DFT results

AgCa₂LiP₂ in P6̄m2
functional: SOGGA11
directional harmonic mean hole mass ⟨1/m_h*⟩⁻¹: 0.143 mₑ
Voigt–Reuss–Hill shear modulus: 33.93 GPa
VRH Young's modulus: 83.43 GPa
single-crystal elastic constant C11: 118.1 GPa
single-crystal elastic constant C12: 45.45 GPa

Ta₂Ba₄O₉ in P6₃/m, at 12 GPa
functional: DFT-LDA
directional harmonic mean hole mass ⟨1/m_h*⟩⁻¹: 2.056 mₑ